First-principles data

crystal  case  method  remark  result
an O vacancy near the interface of SiO2 on Si0.5Ge0.5(001) strained to Si  0.7 Å into the amorphous SiO2 from interface 2, at a site bonded to 2 Si  DFT-HSE06  one site in one model; the carrier is trapped on other atoms nearby  net spin polarization N↑ − N↓ in charge state -2 0.00 Bohr magnetons; nearest Si–Si spacing across the vacancy for q = -2 4.04 angstrom
near-interface V_O at Si(001)/SiO$_2$, interface model 3  site in the amorphous SiO$_2$ film, 2.7 Å off interface 1, CN = 2 (Si)  DFT-HSE06  one site in one model  net spin polarization N↑ − N↓ in charge state 0 0.00 Bohr magnetons; nearest Si–Si spacing across the vacancy for q = 0 2.40 angstrom